DFT results

compound; symmetry; case; functional; remark; result
(2×2)-O_fcc/Ir(111) at θ_O = 0.25; -; "Si atom (in C4H12N2Si; bonded to 2 N, and to O and Ir of the surface) of reacted SiH2(NMe2)2 (split into C4H12N2Si (on Ir and O), H (on O) and H (on Ir)), coverage 0.98 per nm²"; PBEsol ΔSCF on r²SCAN+rVV10 geometries; "its lab check passed, but had no case like this; other products may be lower"; Si 2p3/2 binding energy (referenced to the Fermi level, calibrated to one measured line) 100.79 eV
metathesis reaction Ti(C2H5)F3 + Zn(C2H5)2 → Ti(C2H5)2F2 + Zn(C2H5)F in the gas phase; -; -; r²SCAN-D4//ωB97X-D3(BJ); not checked against measurements; molar reaction enthalpy Δ_rH at T = 298 K 94.3 kJ mol⁻¹
amorphous In-Ga-Zn oxide (In:Ga:Zn = 1:3:6); -; "Ga atom (bonded to 4 O; 3.82 Å from the defect) at interstitial H (charge -1; as H on metal; nearest metals Zn at 1.6 Å, Zn at 1.8 Å, Zn at 2.6 Å, Ga at 2.9 Å and Ga at 3.4 Å)"; LAK on r²SCAN geometries; "such values missed their lab check; a learned potential made the glass; usually not the lowest form at this charge; includes a lasting rearrangement of the glass"; ⁷¹Ga quadrupolar coupling constant C_Q -21.4 MHz
an extra Mo atom in amorphous SiOₓ with x = 1.75; -; charge 0, mean over cells; DFT (r2SCAN); the glass is a bond-switching model; "net magnetic moment (spin) before the hop 4 Bohr magnetons; NN distance of Mo (initial state, IS, of the migration path) 1.98 Å; strain energy of the glass in the initial state of migration 5.41 eV"
amorphous 3:1:1 indium-gallium-zinc oxide; -; "Zn atom (neighbours O at 1.92, 1.98 and 1.99 Å; H at 1.63 Å; nearest metal In at 3.15 Å; 1.63 Å from the defect) at interstitial H (charge -1; as H on metal; nearest metals Zn at 1.6 Å, In at 1.9 Å, In at 2.3 Å, Zn at 3.0 Å and Zn at 3.5 Å)"; LAK on r²SCAN geometries; "such values missed their lab check; a learned potential made the glass; usually not the lowest form at this charge"; "⁶⁷Zn quadrupolar coupling constant C_Q 17.2 MHz; quadrupole asymmetry parameter η 0.51"
OH-functionalized amorphous SiO2 (4.1 groups/nm²); -; "reaction O-H* + O-Ti(OEt)3* → (O)2Ti(OEt)2* + EtOH (later ligand exchange; following O-H* + Ti(OEt)4 → O-Ti(OEt)3* + EtOH; the grafted Ti is bonded to one O of the surface), 1.45 nm² cell"; RPBE//r²SCAN+rVV10; "not checked against measurements; one patch of a glass that a learned potential made"; reaction energy to separated products at the most favourable site found 0.36 eV
an O vacancy with added 2 H near the interface of Al2O3 on In0.5Ga0.5As(110); -; 0.3 Å into the amorphous Al2O3 from interface 1, the upper (110) face of In0.5Ga0.5As against Al2O3; TASK; "one site in one model; one charge is only metastable; includes a wider rearrangement of the stack; the same calculation in HSE06 missed its lab check"; "+2/+1 CTL relative to the In0.5Ga0.5As VBM 1.97 eV; +2/0 CTL relative to the In0.5Ga0.5As VBM 0.90 eV"
boron replacing a dangling-bond germanium atom back-bonded to three germanium atoms close to the Ge(001)–HfO2 interface; -; 0.6 Å into the Ge from interface 2, the lower (001) face of Ge against HfO2; hybrid DFT (HSE06); "one site in one model; one charge is only metastable; this method missed its lab check"; thermodynamic charge-state transition energy (-1/-2) from the top of the germanium valence band 1.21 eV
MgO; Fm-3m; Na-Ti pair (Na_Mg–Ti_Mg), charge 0, spin 1/2, about Cs symmetry, nucleus: O with 1 Ti at 2.07 Å and 5 Mg at 2.12 to 2.18 Å, 2.07 Å from the atom with the most spin; hybrid DFT (HSE06); -; "¹⁷O principal hyperfine coupling constant (smallest in magnitude) 1.00 MHz; intermediate-magnitude principal value of the ¹⁷O hyperfine tensor 1.55 MHz; ¹⁷O principal hyperfine coupling constant (largest in magnitude) 2.39 MHz; core spin-polarisation contribution to A_iso(¹⁷O) -0.91 MHz"
amorphous Si3N4 at surface coverages of 4.3 nm⁻² for NH2 and 4.3 nm⁻² for NH; -; band of the umbrella of CH3 bonded to Si (3 modes per cell) at the reacting site after the step N-H* + SiMe3(NMe2) → N-SiMe3* + HNMe2, 1.2 nm² cell; r²SCAN+rVV10; "not checked against measurements; one small patch, and a learned potential made the glass; the product may have lower forms"; IR intensity per cell from the dynamic dipole normal to the surface 16 km/mol
interstitial Cl in amorphous In-Ga-Zn-O with an In:Ga:Zn atomic ratio of 1:1:4; -; at a site where it rests at charge -1 as a chloride ion, with Cl bonded to Zn at 2.32 Å, Zn at 2.67 Å, Fermi level at the conduction band minimum, against ½Cl2; HSE06 (relaxed in HSE06); "a learned potential made the glass; not checked against measurements; one site in one model"; defect formation energy, q = -1 -1.40 eV
clean Mo(110); -; "band of the antisymmetric deformation of CH3 bonded to N (the higher in wavenumber of 2 such; 2 modes per cell) at the reacting site before the step NMe2* + H* → HNMe2 (earlier: HNMe2 dissociates at a bond to H), 1.1 nm² cell"; r²SCAN+rVV10; such values missed their lab check in r2SCAN+rVV10; "intensity-weighted average harmonic wavenumber 1476 1/cm; ω_harm (D in place of H) 1068 1/cm"